Computed values

According to r2SCAN meta-GGA, NdPd₂Si₂ in I4/mmm ((001) plane strained biaxially by +2.4%) has a net magnetic moment μ of 0.66 μB per atom.

According to GGA-PBE, MnCoPtNi in Pmmm has a net magnetic moment μ of 1.39 μB per atom.

According to GGA-PBE, Co₇Cu₃ in P3m1 has a net magnetic moment μ of 1.15 μB per atom.

At the HSE06 hybrid DFT level, KRbMn₂F₆ in Fm3̄m shows a net magnetic moment μ of 0.00 μB per atom.

According to GGA-PBEsol, Fe6NiPt in P4/mmm has a net magnetic moment μ of 2.11 μB per atom.

According to GGA-PBE, Mn₃Rh₃Sn₂ in P4mm has a net magnetic moment μ of 1.21 μB per atom.

At the GGA-PBE level, a nanosheet of TiVO₄ (biaxial in-plane strain ε = +1.6%) shows a net magnetic moment μ of 0.17 μB per atom.

At the AM05 level, Co₂NiCu in I4/mmm shows a net magnetic moment μ of 0.95 μB per atom.